Calculated properties

SrLaSnSbO7 (Imma) by r2SCAN → shear modulus G 89 GPa, elastic modulus 225 GPa
InAlO3 (R3c) by r2SCAN → atomic volume 10.2 Å3/atom
LiGdSiO₄ (Pnma) by r2SCAN → atomic volume 11.4 Å3/atom
RuIr2Zn9 (R-3m), (0001) surface by the study of adsorption in HSE06 (starting from r2SCAN's structures) → CH₃ adsorption energy (HSE06) 0.80 eV
intermetallic V₃OsBe₈ (P3m1) by r2SCAN → mass per unit volume 6.06 g/cm3, E_compound − E_competing phases -22 meV per atom, cohesive energy 4.77 eV per atom, total DOS at the Fermi energy 0.39 per eV per atom
ZnHfO₃ (zinc hafnium oxide) (R-3) by a learned potential, on a structure that the potential relaxed and DFT didn't → V_MLIP (MLIP-relaxed geometry, not DFT-relaxed) 11.49 Å3/atom, ΔE_f with both energy and relaxation from an ML potential instead of DFT -2.954 eV per atom, ΔE_MLIP vs. competing phases (MLIP-relaxed, not DFT-relaxed) 111 meV per atom
intermetallic Mg₂Ru (P-62m) by r2SCAN → mass per unit volume 4.93 g/cm3, cohesive energy 3.18 eV per atom, total DOS at the Fermi energy 0.338 per eV per atom
La₁₅MoO₁₆Se₄S₈ (Pmm2) by r2SCAN → largest atomic magnetic moment 1.50 μ_B, J_s 0.00 T, FM stabilisation energy against the most favourable competing order -2 meV per magnetic atom
CeIn7(BO3)8 (R-3), neutral O vacancy, O-rich by r2SCAN → E_f 5.43 eV
intermetallic ThZrBi (C2/m) by r2SCAN+rVV10 → atomic volume 28.8 Å3/atom
Cu₂(SeO₂)(SeO₄)₂ (P1) by r2SCAN+U+rVV10 → magnetic moment 0.00 Bohr magnetons per atom
LiGdOSe (P4/nmm) by r2SCAN → largest atomic magnetic moment 6.85 μ_B, J_s 0.00 T, FM stabilisation energy against the most favourable competing order -5 meV per magnetic atom
intermetallic WPt₃ (Cm) by r2SCAN → average sound velocity v_m 2.74 km/s, maximum speed of sound in any direction 5.00 km/s, min. single-crystal sound speed (all directions) 1.99 km/s, Z_ac (polycrystalline) 99.5 MRayl, amorphous limit of the lattice thermal conductivity at room temperature from the Cahill model 0.80 W/(m K)
Ag₁₆Al₈B₇PSe₃₂ (P-4) by r2SCANh → calculated band gap with SOC 1.65 eV, mass per unit volume 5.35 g/cm3, E_compound − E_competing phases 65 meV per atom
V₂Mo₂O₁₁ (vanadium molybdenum oxide) (P1) by HSE06 → calculated direct band gap 2.56 eV, calculated band gap with SOC 2.53 eV
Sr₂MgSi₂ (strontium magnesium silicide) (P4/mbm) by r2SCAN → shear modulus G 30 GPa, elastic modulus 72 GPa